B2GP-PLYP-D3(BJ)//ωB97X-D3(BJ) gives the dissociative (e,2e) reaction of gas-phase BiBr$_{3}$ leading to neutral BiBr$_{2}$ and the Br⁺ ion (remark: not checked against measurements) a thermochemical threshold energy at 0 K of 14.23 eV.
r2SCAN+rVV10 predicts that the reaction C2H5* → H* + C2H4(g) (β-hydride elimination; the group's β H atom goes to the Si atom that bore the alkyl) at the two atoms of one dimer (Si-C2H5 and Si-H) on otherwise hydrogen-covered silicon (001)-(2×1) surface (2.36 nm² supercell) has a H-Si distance at the transition state (a bond that the reaction forms) of 1.60 Å, a C-H distance at the transition state (a bond that the reaction breaks) of 1.89 Å, a Si-C distance at the transition state (a bond that the reaction breaks, shorter of two) of 2.23 Å, a Si-C distance at the transition state (a bond that the reaction breaks, longer of two) of 2.39 Å and a lower bound on the transition state's imaginary frequency of 484 cm-1.
r2SCAN (VASP) predicts that As substituting for P at the (111) coherent twin boundary in gallium(III) phosphide (GaP) in F-43m, #216 (rotational twin, charge state 0) has a Bader charge of As (on the site nearest the fault plane) of -0.7 e, a shortest As-Ga distance (on the site nearest the fault plane) of 2.427 Å, a displacement of As off its site (on the site nearest the fault plane) of 0.00 Å, a Bader charge of As (far from the fault) of -0.7 e, a shortest As-Ga distance (far from the fault) of 2.425 Å and a displacement of As off its site (far from the fault) of 0.00 Å.
transition-state theory on ωB97M-V//r2SCAN+rVV10 gives (tert-butyl)phosphine adsorbed on amorphous Si$_{2}$N$_{2}$O slab bearing NH$_{2}$ (1.7 nm⁻²), OH (3.4 nm⁻²) and NH (3.4 nm⁻²) (supercell area 1.18 nm², p$_{gas}$ = 10 Pa) (remark: not checked against measurements; one patch of a glass that a learned potential made; the slab has a lower form) a log10 of the equilibrium fractional coverage by the intact molecule, ignoring reactions (250 °C) of -7.3.
RPBE//rev-vdW-DF2 predicts that CHC on Al-terminated theta-CuAl$_{2}$(001) (supercell area of 1.46 nm²) (remark: not checked against measurements; the surface itself rearranges) has a mean formation energy per adsorbate (2.7 per nm², against CH4(g) and H2(g)) of 3.94 eV, a mean formation energy per adsorbate (6.2 per nm², against CH4(g) and H2(g)) of 4.00 eV and a mean formation energy per adsorbate (10.9 per nm², against CH4(g) and H2(g)) of 4.37 eV.
r2SCAN gives Lu-substituted wurtzite Ga$_{0.75}$Sc$_{0.25}$N (16.7% cation-site substitution) (cell and ions relaxed to zero stress, single Ga$_{28}$Sc$_{12}$Lu$_{8}$N$_{48}$ SQS cell) (remark: not checked against measurements) an electromechanical coupling kt² of 16.2 %.
PBE0-D3(BJ)//ωB97X-D3(BJ) gives the gas-phase dissociation VO(OiPr) → V(OiPr) + O (remark: not checked against measurements) a bond dissociation energy at 0 K of 6.18 eV.
HSE06 gives substitutional Ce on the Ti site ($\mathrm{Ce_{Ti}}$) in anatase titania in I4$_{1}$/amd, #141 a distance from the Ce atom to its nearest neighbour, O (charge +4) of 2.08 Å, a displacement of the Ce atom from the lattice site (charge +4) of 0.15 Å, a distance from the Ce atom to its nearest neighbour, O (charge +3) of 2.07 Å, a displacement of the Ce atom from the lattice site (charge +3) of 0.09 Å, a distance from the Ce atom to its nearest neighbour, O (charge +2) of 2.09 Å and a displacement of the Ce atom from the lattice site (charge +2) of 0.10 Å.